Calculated properties

Cu6Au5Zn [Immm]
functional: r²SCAN
nearest neighbours (Cu–Au): 2.62 Å
nearest neighbours (Cu–Zn): 2.67 Å

Cu2MgGeTe4 [I-42m]
functional: r2SCAN+rVV10
gap slope with pressure: 21.5 meV/GPa
computed gap slope with log volume: -1.13 eV
computed least direct gap slope with log volume: -2.74 eV
hydrostatic bulk modulus: 52.7 GPa

Ca3Au2Sb [P-3m1]
functional: r²SCAN
reflectance (450 nm): 46 %
reflectance (550 nm): 51 %
reflectance (633 nm): 54 %
reflectance (650 nm): 55 %

Ni2BiS [Pmma]
functional: r2SCAN+rVV10
unscreened plasma energy of free electrons: 3.32 eV
least unscreened plasma energy over polarisations: 2.05 eV
lowest plasmon: 19.73 eV
sunlight absorbed by an opaque piece: 51 %
daylight through a 10 nm film: 30 %
width of hyperbolic range: 0.27 eV